First-principles data

gaseous NbCl5(OH2)⁺, doublet, cation of: aquapentachloroniobium by ωB97X-D3(BJ) → largest Cl-Nb-O angle 175 degrees